Computed values

We ran MGGAC on SrAg2SiS4 [I222] and found that its orientationally averaged effective hole mass (harmonic average) is 0.437 m0.
When Pb3Ge2S3Se2 [R3m] is calculated with OFR2, the orientationally averaged effective hole mass (harmonic average) is 0.144 m0.
We ran r²SCAN+rVV10 on In3AlSbAs3 [Amm2] and found that its orientationally averaged effective hole mass (harmonic average) is 0.083 m0.
We ran HSE06 on TaNb3N4 [Cm] and found that its orientationally averaged effective hole mass (harmonic average) is 0.184 m0.
When Lu7InO12 [Pm] is calculated with r²SCAN+rVV10 (remark: doubtful), the orientationally averaged effective hole mass (harmonic average) is 2.200 m0.
We ran PBEsol+D3(BJ) on LuCdPO [R-3m] and found that its orientationally averaged effective hole mass (harmonic average) is 0.399 m0.
When BAlN2 [R3m] is calculated with PBEsol (remark: doubtful), the orientationally averaged effective hole mass (harmonic average) is 0.839 m0.
We ran r²SCAN on K2CaMgP2 [P-4m2] (remark: doubtful) and found that its orientationally averaged effective hole mass (harmonic average) is 2.154 m0.
We ran WC+SOC on Ba2CdH6 [P-3m1] and found that its orientationally averaged effective hole mass (harmonic average) is 0.440 m0.
We ran r²SCAN on Li4CuNCl2 [Immm] (remark: doubtful) and found that its orientationally averaged effective hole mass (harmonic average) is 1.068 m0.
We ran mBJ on ScGaAl2N4 [P4mm] and found that its orientationally averaged effective hole mass (harmonic average) is 0.427 m0.
When BaCd2F6 [Immm] is calculated with PBEsol (remark: doubtful), the orientationally averaged effective hole mass (harmonic average) is 5.198 m0.